- CoNiCu<sub>2</sub> (space group R-3m): EAM (force field) bulk elastic modulus 142 GPa
- SrCu2O2 (space group I41/amd), Rh substituting for Cu, 1 in 12: HSE06 hybrid DFT (remark: doubtful: the run may have ended in a false, metastable or unconverged electronic or spin state) substitution energy E<sub>sub</sub> 1.46 eV
- YbNi<sub>2</sub>B<sub>2</sub>C (space group I4/mmm): optB88-vdW density of states N(E) averaged over approximately E<sub>F</sub> ± 0.4 eV 0.252 states/eV per atom
- Ca<sub>3</sub>In<sub>3</sub>Sn<sub>2</sub>(001) surface (space group Cmcm), 16.3 Å thin film: r2SCAN meta-GGA mean nearest-neighbour distance 3.080 Å, film thickness measured between the outermost atomic centers 15.06 Å, shortest interatomic contact 2.917 Å
- PtSi<sub>3</sub>As<sub>2</sub> (space group P1), point defect Au<sub>Pt</sub> (site 2 of 2), site fraction 1/6: r2SCAN+SOC theoretical largest spacing between adjacent energy levels near the Fermi level 0.351 eV, theoretical energy separation between the highest filled and lowest empty states 0.000 eV
- Ru<sub>2</sub>Ir<sub>3</sub>Co<sub>2</sub>(100) surface (space group C2/m), 8.7 Å thin film: r2SCAN meta-GGA density of states N(E) averaged over approximately E<sub>F</sub> ± 0.2 eV 1.119 states/eV per atom, spin polarization ratio near the Fermi energy -17.62 %, highest spin magnetic moment among all atomic sites 2.052 μB
- Sb6SeTe8 (space group C2/m), sheet, 2 layers: r2SCAN+rVV10 theoretical band gap 0.56 eV
- HfNbNiGe<sub>2</sub> (space group C2/m): GGA-PBEsol density of states N(E) averaged over approximately E<sub>F</sub> ± 0.4 eV 0.501 states/eV per atom